Computed values

Calculations on SnZrGe2O8 [P-1, triclinic] with MACE-MPA-0 (machine-learned potential) yield a Debye temperature from elastic constants of 635.9 K. Calculations on HfTaC2 [P4/mmm] with DFT-PBEsol yield a Debye temperature from elastic constants of 577.6 K. Calculations on Sn2Zn3MgSi2O12 [R3, rhombohedral] with rigid-ion Morse (force field) yield a Debye temperature from elastic constants of 527.5 K. With CHGNet 0.3.0+D3(BJ) (machine-learned potential), we obtain for HfWO5 [Cc] a Debye temperature from elastic constants of 348.4 K. With DFT-PBE, we obtain for the magnesium zinc oxide MgZn5O6 [P31m, trigonal] a Debye temperature from elastic constants of 418.1 K. Calculations on AgInI2 [I4/mcm] with DFT-PBEsol yield a Debye temperature from elastic constants of 125.8 K. Calculations on intermetallic CoNi3Pd4 [R-3m, rhombohedral] with EAM (force field) yield a Debye temperature from elastic constants of 319.4 K. With DFT-PBEsol, we obtain for the indium aluminum antimonide In4AlSb5 [Cm, monoclinic] a Debye temperature from elastic constants of 207.0 K.